| Compound | Symmetry | Case | experiment | Functional | Remark | Calculated band gap [eV] |
|---|---|---|---|---|---|---|
| W₂CuPd₃ | Pmm2 | - | - | HISS | - | 0.0 |
| Au₂HgSiS₃Te | Cm | (001)-plane biaxial strain: +1.5% | - | LDA | doubtful: the gap is so narrow that the bands may be crossed or inverted | 0.1 |
| CsCuAlF6 | C2 | on the lattice of CsAgAlF6 | - | r2SCAN | doubtful: two programs disagree under PBEsol | 1.4 |
| GaB₂NAs₂ | P3m1 | pressure: 1.5 GPa | - | r²SCAN+rVV10 | - | 0.3 |
| NaPVO4 | I-4 | on the lattice of NaBVO4 | - | OFR2 | - | 0.0 |
| MgTiRuIr | F-43m | - | - | LDA | - | 0.0 |
| La₂AgCd₃ | P-6m2 | - | - | HSE06 | - | 0.0 |
| MgSnS₂ | P6₃mc | - | - | LDA | - | 1.0 |
| Li₆PO₅I | F-43m | - | - | DSH | - | 8.6 |
| GdLiO2 | R-3m | - | - | HSE06 | - | 4.3 |
| 6H-carborundum | - | (10-10)-plane biaxial strain: -1% | unstrained SiC (α (mainly 6H), P63mc): band gap = 2.86 eV (298 K) | HSE06 | - | 2.9 |
| Ba₃Hf₂PbO₉ | P-3m1 | - | - | HISS | - | 5.5 |
| Sc2AlN3 | P-3m1 | -0.5% biaxial strain in the (0001) plane | - | evGW0@PBEsol | - | 1.6 |
| Cs₂MgCdP₂ | P-4m2 | - | - | HSE06 | - | 1.6 |
| CsMgAgS2 | Cmme | -1.5% biaxial strain in the (010) plane | - | HISS+SOC | - | 3.6 |
| MgCdZn₄Se₂Te₄ | C222 | - | - | r2SCAN | - | 1.7 |